DFT results

With r2SCAN meta-GGA, we obtain for Pb3FeLa5 [P6_3/mcm, no. 193] a formation energy of -0.52 eV per atom.
Calculations on AlNi14V [P4/mmm, no. 123] with r2SCAN meta-GGA yield a mean Bader charge (V) of 1.15 e, a mean Bader charge (Ni) of -0.23 e and a mean Bader charge (Al) of 2.11 e.
Calculations on Rh4BaS8 [C2/m, no. 12] with r2SCAN meta-GGA yield a calculated band gap of 1.00 eV.
With r2SCAN meta-GGA, we obtain for PtNi8Ge2 [Immm, no. 71] a formation energy of -0.13 eV per atom.
With r2SCAN meta-GGA, we obtain for GaZn4Sr5 [P4/mmm, no. 123] an elastic constant (C11) of 48.8 GPa, an elastic constant (C12) of 18.8 GPa, an elastic constant (C13) of 19.6 GPa, an elastic constant (C33) of 48.3 GPa, an elastic constant (C44) of 23.6 GPa and an elastic constant (C66) of 23.2 GPa.
With r²SCAN+rVV10, we obtain for TiTl2I4Cl2 [C2/m, no. 12] a nearest neighbours (Ti–Cl) of 2.28 Å, a nearest neighbours (Ti–I) of 2.78 Å and a nearest neighbours (Tl–Cl) of 3.35 Å.
With r2SCAN meta-GGA, we obtain for TaHf2Si2 [P4/mbm, no. 127] a volume of 17.1 Å³ per atom.
Calculations on AuAg7Pd4 [P-1, no. 2] with r2SCAN meta-GGA yield a calculated band gap of 0.00 eV.
With r2SCAN meta-GGA, we obtain for ScTi3Co4 [P4/mmm] a mean Bader basin volume (Sc) of 9.9 Å³, a mean Bader basin volume (Ti) of 10.2 Å³ and a mean Bader basin volume (Co) of 17.6 Å³.
Calculations on BiPd4Mg [C2/m, no. 12] with r2SCAN meta-GGA yield a volume of 16.9 Å³ per atom.
With r2SCAN meta-GGA, we obtain for Ca3ZnIn12 [P4/mmm] a resistivity times mean free path along worst axis of 22.0 ×10⁻¹⁶ Ω m².
Calculations on AuCs4BrF2 [I4/mmm, no. 139] with r²SCAN shifted to the HSE06 gap+SOC yield a refractive index at 589 nm (across c) of 1.83 and a refractive index at 589 nm (along c) of 1.85.
With r²SCAN+rVV10, we obtain for MgBiNaSe3 [P2_1/m, no. 11] a nearest neighbours (Mg–Se) of 2.70 Å, a nearest neighbours (Bi–Se) of 2.89 Å and a nearest neighbours (Na–Se) of 2.93 Å.
With r²SCAN+rVV10, we obtain for W2MoTe2Se2S2 [P3m1] a states at Fermi level with spin-orbit coupling of 0.04 per eV per atom.
Calculations on Pt5Ni [C2/m, no. 12] with r2SCAN meta-GGA yield a formation energy of -0.07 eV per atom.
Calculations on Au2PdMn [I-4m2, no. 119] with r2SCAN meta-GGA yield a colour CIELAB (L*) of 77, a colour CIELAB (a*) of -1, a colour CIELAB (b*) of 2 and a colour CIELAB (C*) of 2.